When the reaction chd* → cyclo[CH2CHCHCHCHCH]* + H* on Rh(111) precovered with 3.0 PF3 per nm² (1.01 nm² cell, chd: 1,3-cyclohexadiene) is calculated with optB88-vdW//rev-vdW-DF2 (remark: the same calculation in rev-vdW-DF2 missed its lab check on clean surfaces' barriers; the saddle is mainly another motion than the bond's breaking; the clean surface's value is doubtful), the difference in gas-referenced transition-state energy between the covered and clean surfaces (covered − clean) is 0.11 eV.